1. NaLi2PBr6 (R-3): DFT-PBEsol static εr 15
2. stannic oxide (P3_221): DFT-HSE06 calculated energy gap 3.5 eV; vs measured: SnO2 (P42/mnm): band gap 3.6 eV (n-type)
3. Y3Ru2Au (P4/mmm), uniaxially strained by +3% along [100]: DFT-PBEsol volume 20 Å³ per atom
4. Mg6NPAs2 (Fm-3m): GAM polycrystalline longitudinal sound velocity 6.128 km/s, speed of sound (shear waves, polycrystal) 3.580 km/s, θD^el 446.6 K